Rb2PdBr4Cl2 (I4/mmm) | HSE06 | calculated energy gap: 1.22 eV
CsPaOSe2 (P21/m) | r²SCAN+rVV10 shifted to the HSE06 gap | direct absorption edge (α = 1 μm⁻¹): 3.20 eV | calculated onset energy in excess of the band gap E_g: 0.12 eV | direct absorption edge (α = 10 μm⁻¹): 3.29 eV | direct optical absorption coefficient α at λ = 589 nm: 0.00 per μm | ideal solar cell efficiency for a 0.5 μm thick absorber with direct absorption only: 2.9 %
HgZnF5 (C2/c) | r2SCAN | zinc electric field gradient (V_zz): 4.94 ×10²¹ V/m² | asymmetry parameter of the electric field gradient at Zn: 0.23 | abs(C_Q) for Zn: 14.6 MHz | highest-frequency Zn NQR line: 4.33 MHz
ScPdCu (Cmcm) | r2SCAN | number of electrons in occupied 3d states per Sc atom: 1.8 | E_F-referenced center of mass of the occupied Sc 3d partial DOS: -2.33 eV | number of electrons in occupied 4d states per Pd atom: 9.3 | E_F-referenced center of mass of the occupied Pd 4d partial DOS: -3.75 eV | number of electrons in occupied 3d states per Cu atom: 9.7 | E_F-referenced center of mass of the occupied Cu 3d partial DOS: -2.89 eV